Task: estimate the DFT-r2SCAN result for AuCaSi in Pnma, No. 62.
Answer: average imaginary part of the interband relative permittivity (800–2500 nm) 18